Calculated properties

DFT (PBE) predicts that antifluorite Li2Se (Fm-3m) (at 6 GPa) has a CBM effective mass of 0.35 m0. DFT (PBEsol) gives CuAu-ordered GaP0.5As0.5 a CBM effective mass of 0.07 m0.